- As<sub>24</sub>Te<sub>76</sub> glass (at.%): a learned potential density 5.637 g/cc, number density of atoms 29.531 atoms/nm³, ⟨r⟩ 2.557
- Ge<sub>27</sub>Se<sub>50</sub>S<sub>23</sub> glass (at.%): r²SCAN+rVV10 (remark: a learned potential made the glass) density 3.66 g/cc
- Ga<sub>5</sub>As<sub>30</sub>Sb<sub>15</sub>Se<sub>50</sub> glass (at.%): r²SCAN+rVV10 (remark: a learned potential made the glass) density 4.82 g/cc
- TiO<sub>2</sub>–PbO glass (59 mol% TiO<sub>2</sub>, 41 mol% PbO): r²SCAN+rVV10 (remark: a learned potential made the glass) density 6.125 g/cc, E-modulus 59.122 GPa, avg. CN of cations 5.444, average bond distance 2.179 Å, per-atom formation energy -2.678 eV atom⁻¹